{"formula": "alpha-Al2O3", "case": "hafnium-hydrogen pair (Hf_Al–H_i), charge +1, spin 1/2, about C1 symmetry, nucleus: H with 2 O at 1.78 to 2.03 Å, 1 Hf at 1.92 Å and 1 Al at 1.93 Å, part of the defect and with the most spin", "xc": "HSE", "remark": "this charge is never the stable one", "weakest principal component of the ¹H hyperfine interaction [MHz]": 1173, "middle principal ¹H HFC value by magnitude [MHz]": 1174, "¹H HFC Azz (principal value of largest magnitude) [MHz]": 1213}
{"formula": "MgO", "case": "lithium-hydrogen pair (Li_Mg–H_i), charge -1, spin 1/2, about C3v symmetry, nucleus: H with 1 Li at 1.69 Å, 3 O at 1.90 Å and 3 Mg at 1.97 Å, part of the defect and with the most spin", "xc": "HSE", "remark": "this charge is never the stable one", "weakest principal component of the ¹H hyperfine interaction [MHz]": 1191, "middle principal ¹H HFC value by magnitude [MHz]": 1191, "¹H HFC Azz (principal value of largest magnitude) [MHz]": 1212}